Simulation summary

Calculations on a (101)-oriented IrIn2 surface (I4/mcm, No. 140) (8.5 Å thick layer) with DFT (r2SCAN) yield a density of states N(E) averaged over approximately EF ± 0.2 eV of 0.579 states/eV per atom.
With hybrid DFT (HSE06), we obtain for a (001)-oriented Hf2Sb surface (I4/mmm, No. 139) (4.7 Å thick layer) a density of states N(E) averaged over approximately EF ± 0.2 eV of 0.789 states/eV per atom.
With SOGGA, we obtain for a (11-20)-oriented IrRhZn4Si2 surface (P-6m2, No. 187) (10.1 Å thick layer) a density of states N(E) averaged over approximately EF ± 0.2 eV of 0.316 states/eV per atom.
With r2SCAN+rVV10, we obtain for a (100)-oriented Sr2NiO3Cl surface (P4/nmm, No. 129) (9.5 Å thick layer) a density of states N(E) averaged over approximately EF ± 0.2 eV of 0.163 states/eV per atom, a spin polarization ratio near the Fermi energy of 64.07 % and a maximum site-projected spin moment of 1.001 Bohr magnetons.
Calculations on a (101)-oriented hafnium diantimonide surface (I4/mcm, No. 140) (9.0 Å thick layer) with optPBE-vdW yield a density of states N(E) averaged over approximately EF ± 0.2 eV of 0.403 states/eV per atom.
Calculations on a film with its surfaces parallel to the (11-20) planes of calcium digermanide (~10 Å thick) with DFT-PBEsol yield a density of states N(E) averaged over approximately EF ± 0.2 eV of 0.551 states/eV per atom.
Calculations on a (100)-oriented LaFeCN surface (P4/nmm, No. 129) (9.0 Å thick layer) with WC yield a density of states N(E) averaged over approximately EF ± 0.2 eV of 0.472 states/eV per atom.
With DFT (LDA), we obtain for a film with its surfaces parallel to the (0001) planes of Ta5Mo2 (film thickness ~13 Å, {111}-oriented with respect to the parent cubic axes, W in place of the outermost Ta) a density of states N(E) averaged over approximately EF ± 0.2 eV of 0.928 states/eV per atom.
Calculations on Ge3Te4 (R-3m, No. 166) with LDA (VWN) (remark: doubtful) yield a density of states N(E) averaged over approximately EF ± 0.2 eV of 0.546 states/eV per atom.
Calculations on a (001)-oriented Ta6Mo5Co surface (Immm, No. 71) (20.2 Å thick layer) with DFT-PBEsol yield a density of states N(E) averaged over approximately EF ± 0.2 eV of 0.740 states/eV per atom.
With WC, we obtain for a (010)-oriented Fe3CoNi6 surface (P2_1/m, No. 11) (6.0 Å thick layer) a density of states N(E) averaged over approximately EF ± 0.2 eV of 1.026 states/eV per atom, a spin polarization ratio near the Fermi energy of -70.94 % and a maximum site-projected spin moment of 2.999 Bohr magnetons.
Calculations on Zr2IrP (P2_1/m, No. 11) with DFT-PBEsol yield a density of states N(E) averaged over approximately EF ± 0.2 eV of 0.731 states/eV per atom, a Voigt–Reuss–Hill shear modulus of 74.04 GPa, a Young's modulus E in the Hill approximation of 194.7 GPa, a ν_VRH of 0.315, a polycrystalline longitudinal elastic wave velocity vl of 5.362 km/s and a transverse acoustic velocity vT in polycrystalline form of 2.787 km/s.
With LDA (VWN), we obtain for a film with its surfaces parallel to the (110) planes of Co2Pt (film thickness ~7 Å, {100}-oriented with respect to the parent cubic axes, Rh in place of the outermost Co) a density of states N(E) averaged over approximately EF ± 0.2 eV of 1.555 states/eV per atom, a spin polarization ratio near the Fermi energy of -13.36 % and a maximum site-projected spin moment of 1.758 Bohr magnetons.
With HSE12s, we obtain for a (010)-oriented Pt5PdGe2Si surface (Amm2, No. 38) (22.8 Å thick layer) a density of states N(E) averaged over approximately EF ± 0.2 eV of 0.180 states/eV per atom.
Calculations on a (101)-oriented Hf2Ti4In2C surface (I4/mmm, No. 139) (9.8 Å thick layer) with DFT (r2SCAN) yield a density of states N(E) averaged over approximately EF ± 0.2 eV of 1.135 states/eV per atom.
Calculations on a (001)-oriented YbFe4Ge2 surface (P4_2/mnm, No. 136) (9.4 Å thick layer) with DFT (r2SCAN) (remark: 4f moments left out) yield a density of states N(E) averaged over approximately EF ± 0.2 eV of 0.781 states/eV per atom, a spin polarization ratio near the Fermi energy of -31.29 % and a maximum site-projected spin moment of 2.742 Bohr magnetons.
Calculations on a (110)-oriented Ge2C surface (I4_1/amd, No. 141) (14.7 Å thick layer) with DFT (r2SCAN) yield a density of states N(E) averaged over approximately EF ± 0.2 eV of 0.204 states/eV per atom.
Calculations on a (101)-oriented NiCuIn4 surface (P4/mmm, No. 123) (7.1 Å thick layer) with DFT (LDA) yield a density of states N(E) averaged over approximately EF ± 0.2 eV of 0.504 states/eV per atom.
With DFT (r2SCAN), we obtain for a (100) film of Y2Au2Pb (about 8 Å thick) (remark: doubtful) a density of states N(E) averaged over approximately EF ± 0.2 eV of 0.615 states/eV per atom.
Calculations on the (110) surface of Ti2WRh (P4/mmm) (8.7 Å film) with DFT (r2SCAN) yield a density of states N(E) averaged over approximately EF ± 0.2 eV of 1.021 states/eV per atom.
Calculations on Mg3Zn2Sn (P4/mmm) with hybrid DFT (HSE06) yield a density of states N(E) averaged over approximately EF ± 0.2 eV of 0.294 states/eV per atom.
Calculations on an isolated sheet of TaMoS3Te (P2/m, No. 10) (2L) with rVV10 yield a density of states N(E) averaged over approximately EF ± 0.2 eV of 0.569 states/eV per atom.
Calculations on the (10-10) surface of CaCu2Al (R-3m) (12.1 Å film) with DFT (r2SCAN) yield a density of states N(E) averaged over approximately EF ± 0.2 eV of 0.456 states/eV per atom.
Calculations on a (110)-oriented VNiGe surface (Pnma, No. 62) (7.7 Å thick layer) with r2SCAN+rVV10 yield a density of states N(E) averaged over approximately EF ± 0.2 eV of 0.875 states/eV per atom.
Calculations on the (100) surface of NbWGe4 (C2/m) (12.5 Å film) with optB86b-vdW yield a density of states N(E) averaged over approximately EF ± 0.2 eV of 0.586 states/eV per atom.
With r2SCAN+SOC, we obtain for a (11-20)-oriented SrAu3 surface (R-3m, No. 166) (11.7 Å thick layer) a density of states N(E) averaged over approximately EF ± 0.2 eV of 0.327 states/eV per atom.
Calculations on a film with its surfaces parallel to the (11-20) planes of PtNiO2 (thickness: approx. 7 Å, indexing: ordered cell) with DFT (r2SCAN) (remark: not the ground state) yield a density of states N(E) averaged over approximately EF ± 0.2 eV of 0.355 states/eV per atom and a maximum site-projected spin moment of 1.361 Bohr magnetons.
Calculations on Ti2NiZn5 (I4/mmm, No. 139) with PBEsol+SOC yield a density of states N(E) averaged over approximately EF ± 0.2 eV of 0.672 states/eV per atom.
Calculations on the (11-20) surface of LiYbPb (P-6m2) (9.7 Å film) with DFT-PBEsol (remark: doubtful) yield a density of states N(E) averaged over approximately EF ± 0.2 eV of 4.311 states/eV per atom.
With DFT (LDA), we obtain for a (10-10)-oriented NiZn2Al6 surface (P-62m, No. 189) (11.9 Å thick layer) a density of states N(E) averaged over approximately EF ± 0.2 eV of 0.336 states/eV per atom.
Calculations on a (110)-oriented MnFeAl2 surface (Fm-3m, No. 225) (4.1 Å thick layer) with rev-vdW-DF2+SOC yield a density of states N(E) averaged over approximately EF ± 0.2 eV of 0.648 states/eV per atom, a maximum site-projected spin moment of 2.744 Bohr magnetons and a largest single-atom μ_orb (magnitude) of 0.053 Bohr magnetons.
With DFT (r2SCAN), we obtain for a (100)-oriented Rh6CoPt2 surface (C2/m, No. 12) (10.8 Å thick layer) a density of states N(E) averaged over approximately EF ± 0.2 eV of 1.249 states/eV per atom, a spin polarization ratio near the Fermi energy of -2.63 % and a maximum site-projected spin moment of 2.340 Bohr magnetons.